Computed values

Task: estimate the HSEsol result for GeLa₃Si₂Zn₃ (space group R32, rhombohedral).
Answer: theoretical energy gap 0.00 eV

Task: estimate the OFR2 result for Se₃Ti₂ (space group R3̄c, rhombohedral) (+1% (0001) biaxial strain, out-of-plane dimension fixed).
Answer: theoretical energy gap 0.00 eV

Task: estimate the PBEsol0 result for Cs3KSe2 (space group P-4m2) (on the lattice of Cs3KS2).
Answer: theoretical energy gap 3.38 eV

Q: What does GGA-PBEsol give for iron dioxide (space group P4₂nm, tetragonal) (+1.6% axial strain in the [100] direction)?
A: The theoretical energy gap is 0.00 eV.

Q: What does WC give for BrF₄I₃Rb₄ (space group Amm2, orthorhombic) (uniaxial [001] strain of +1.5%, laterally clamped)?
A: The theoretical energy gap is 1.30 eV.

Task: estimate the r²SCAN result for MgS₂SeZn₂ (space group I4̄m2, tetragonal) (+2.25% [110]/[001] shear strain).
Answer: theoretical energy gap 2.56 eV

Q: What does HSEsol give for Hf₄N₂SnZn (space group P6̄m2, hexagonal)?
A: The theoretical energy gap is 0.00 eV.

Q: What does HSE give for NbSi₄Ti (space group C2/m, monoclinic)?
A: The theoretical energy gap is 0.00 eV.

Task: estimate the GGA-PBEsol result for InGa4N3Sb2 (space group R3m).
Answer: theoretical energy gap 0.00 eV

Task: estimate the r2SCAN0 result for Cd₃HgSe₄ (space group R3m, rhombohedral).
Answer: theoretical energy gap 1.75 eV

Task: estimate the SCAN result for NaBTiO4 (space group I-4).
Answer: theoretical energy gap 4.55 eV

Q: What does rev-vdW-DF2 give for Al₂LaPt₂Sc (space group P3̄m1, trigonal)?
A: The theoretical energy gap is 0.00 eV.